{"formula": "a-SiO2 (4.1 F/nm²)", "case": "O atom (in C4H8O; bonded to C, and to Si of the surface) of reacted butanal (inserted into a surface Si-O bond), at a coverage of 0.69/nm²", "xc": "r2SCAN ΔSCF on r2SCAN+rVV10 geometries", "remark": "its lab check passed, but had no case like this; one small patch, and a learned potential made the glass; the surface is metastable, as it has a lower form; other products may be lower", "core-level O 1s binding energy (from the vacuum level of the adsorbate-free surface, calibrated to one measured line) [eV]": 538.42, "core-level O 1s binding-energy shift (relative to the substrate's own line) [eV]": -0.38, "initial-state part of the O 1s shift (relative to the substrate's own line) [eV]": -0.31, "final-state (screening) part of the O 1s shift (relative to the substrate's own line) [eV]": -0.07}